crystal; symmetry; case; method; remark; calculated band gap [eV]; experimental value
YZnPO; R-3m; +6.75% shear strain between [1-100] and [11-20]; optB88-vdW; -; 0.78; -
PtTeI2; P21/m, No. 11; -; GW (G0W0@PBE); -; 1.24; -
ScBrI2; C2/m, No. 12; -; DSH; -; 3.28; -
CuAgBa2; R3m, No. 160; -2% biaxial strain in the (11-20) plane; HSE; -; 0.00; -
TiRuHfSi2; I-4m2, No. 119; on the lattice of HfRuNiSi2; HSE; -; 0.00; -
La2Mg; I4/mmm, No. 139; -; GGA-PBEsol; -; 0.00; -
HgMgS2; R-3m, No. 166; +1% biaxial strain in the (0001) plane; DD-RSH-CAM; -; 3.07; -
HgSn2Pb2S5; Cm, No. 8; -; RS-DDH+SOC; -; 0.72; -
CdGa2SiO6; P-3m1; -; rVV10; doubtful: the gap is so narrow that the bands may be crossed or inverted; 0.11; -
Pt2S3Te; P3m1; -1.5% biaxial strain in the (0001) plane; HSE06+D3(BJ); doubtful: it relaxed to a cell whose proportions differ from the given one's by over 8%; 0.00; -
Mg2OS; Pmmn, No. 59; -0.8% biaxial strain in the (001) plane; HSE; -; 4.35; -
SnGeSiO6; P312, No. 149; -1.5% biaxial strain in the (0001) plane; GGA-PBEsol; -; 2.41; -
rocksalt zirconium(III) nitride; Fm-3m, No. 225; +1.6% biaxial strain in the (110) plane, other dimensions held; HSE; -; 0.00; unstrained ZrN (NaCl type, Fm-3m): band gap = 0 eV (a metal, no gap)
FePtP; P4/nmm; -; HSE; -; 0.00; -
InNbO4 (indium orthoniobate); I-4m2, No. 119; -; r²SCAN; -; 2.40; -
AgCaF4; I4/mcm, No. 140; -; HSE; -; 0.00; -